Calculated properties

compound & case & method & remark & O K-edge onset energy (σ = 0.25 Mb) [eV] & O K-edge absorption centroid position in the 528–548 eV window [eV] & location of the 1st of 3 maxima in the O K-edge absorption cross-section [eV] & position of the 2nd of 3 oxygen K-edge absorption peaks [eV] & energy of the 3rd of 3 absorption maxima at the oxygen K edge [eV] \\
\hline
amorphous InGaZnO4 of low density (5.53 g/cm³) & O atom (neighbours Ga at 1.85 Å (which has 4 O), In at 2.08 Å (5 O), In at 2.09 Å (5 O)), defect-free, quenched sample 3, 1 eV broadening, energy scale calibrated to ZnO's measured peak & r2SCAN with a full core hole & such values missed their lab check; a learned potential made the glass & 531.82 & 538.66 & 533.7 & 538.8 & 544.1 \\